DFT results

| formula | case | theory | remark | thermochemical threshold energy at 0 K [eV] |
|---|---|---|---|---|
| reaction GeF(OH)3(g) + e⁻ → GeF(OH)2⁺(g) + OH(g) + 2e⁻ | - | CCSD(T)//ωB97X-D3(BJ) | not checked against measurements | 12.93 |
| electron ionization of gaseous MnCl(CO)5 with neutral loss of MnCl(CO)4 to leave CO⁺ and 2 free electrons | - | ωB97M-V//ωB97X-D3(BJ) | not checked against measurements | 15.28 |
| gas-phase dissociative electron attachment e⁻ + ZnH(tBu) → ZnH⁻ + tBu | - | B2GP-PLYP-D3(BJ)//ωB97X-D3(BJ) | not checked against measurements | 1.81 |
| gas-phase dissociative ionization e⁻ + SMe → CH3⁺ + S + 2 e⁻ | parent molecule: methanethiyl radical | B2GP-PLYP-D3(BJ)//ωB97X-D3(BJ) | not checked against measurements | 12.78 |
| gas-phase dissociative electron attachment e⁻ + TeH(SiMe3) → TeH + SiMe3⁻ | - | PBE0-D3(BJ)//ωB97X-D3(BJ) | not checked against measurements | 2.18 |
| gas-phase dissociative ionization e⁻ + GeCl3(acac) → GeCl2(acac)⁺ + Cl + 2 e⁻ | acac: acetylacetonato | PBE0-D3(BJ)//ωB97X-D3(BJ) | not checked against measurements | 9.33 |
| gas-phase dipolar dissociation e⁻ + MnH(CO) → MnH⁻ + CO⁺ + e⁻ | - | CCSD(T)//ωB97X-D3(BJ) | not checked against measurements; spin-contaminated | 13.67 |
| electron-impact ion-pair formation from gas-phase BH(OH) yielding BH⁺ and OH⁻ | - | CCSD(T)//ωB97X-D3(BJ) | not checked against measurements | 13.45 |
| gas-phase dissociative ionization e⁻ + Ge(hmds) → Ge + hmds⁺ (rearranged) + 2 e⁻ | hmds: bis(trimethylsilyl)amido | ωB97M-V//ωB97X-D3(BJ) | not checked against measurements; an atom's spin-orbit lowering may be too small | 9.30 |
| gas-phase ion-pair formation e⁻ + GaMe(vinyl) → Ga(vinyl)⁺ + CH3⁻ + e⁻ | - | B2GP-PLYP-D3(BJ)//ωB97X-D3(BJ) | not checked against measurements | 9.26 |
| the gas-phase dissociative ionization e⁻ + Zn(tBu) → Zn⁺ + tBu + 2 e⁻ | - | ωB97M-V//ωB97X-D3(BJ) | not checked against measurements | 9.63 |
| dissociation of an isolated MoO2Br molecule into MoOBr and O⁻ upon capture of a free electron | - | CCSD(T)//ωB97X-D3(BJ) | not checked against measurements; some of this molecule's thresholds have a large triples correction | 4.94 |
| gas-phase dissociative electron attachment e⁻ + InH(OiPr) → InH + OiPr⁻ | - | B2GP-PLYP-D3(BJ)//ωB97X-D3(BJ) | not checked against measurements | 0.18 |
| dissociation of an isolated MoF(NH2) molecule into Mo(NH2) and F⁻ upon capture of a free electron | - | r2SCAN-D4//ωB97X-D3(BJ) | not checked against measurements; a structure keeps a stray imaginary mode | 2.31 |
| the gas-phase ion-pair formation e⁻ + WHCl2 → WHCl⁺ + Cl⁻ + e⁻ | - | B2GP-PLYP-D3(BJ)//ωB97X-D3(BJ) | not checked against measurements | 9.17 |
| the gas-phase dissociative ionization e⁻ + AlMe(OEt) → Al(OEt)⁺ + CH3 + 2 e⁻ | - | PBE0-D3(BJ)//ωB97X-D3(BJ) | not checked against measurements | 10.03 |
| gas-phase dissociative ionization e⁻ + SnH3(OMe) → SnH2(OMe)⁺ + H + 2 e⁻ | - | PBE0-D3(BJ)//ωB97X-D3(BJ) | not checked against measurements | 10.34 |
| gas-phase dissociative electron attachment e⁻ + GaCpCl2 → GaCpCl + Cl⁻ | - | ωB97M-V//ωB97X-D3(BJ) | not checked against measurements | 0.50 |
| Br⁻ + CH2I⁺ ion-pair channel of gas-phase CH2BrI under electron impact | - | ωB97M-V//ωB97X-D3(BJ) | not checked against measurements | 7.82 |
| gas-phase dissociative ionization e⁻ + NMe2Pr → CH3NCH2CH2CH3 + CH3⁺ + 2 e⁻ | parent molecule: N,N-dimethylpropylamine | r2SCAN-D4//ωB97X-D3(BJ) | - | 13.00 |
| gas-phase dissociative electron attachment e⁻ + SnH2(vinyl) → SnH(vinyl)⁻ + H | - | ωB97M-V//ωB97X-D3(BJ) | not checked against measurements | 0.87 |
| GeFI2 + F⁺ + 2e⁻ channel in the electron ionization of gas-phase GeF2I2 | - | CCSD(T)//ωB97X-D3(BJ) | not checked against measurements | 22.38 |
| gas-phase ion-pair formation e⁻ + InHEt2 → InEt2⁺ + H⁻ + e⁻ | - | CCSD(T)//ωB97X-D3(BJ) | not checked against measurements | 7.97 |
| O⁻ + P(O)H⁺ ion-pair channel of gas-phase PO2H under electron impact | - | B2GP-PLYP-D3(BJ)//ωB97X-D3(BJ) | not checked against measurements | 14.71 |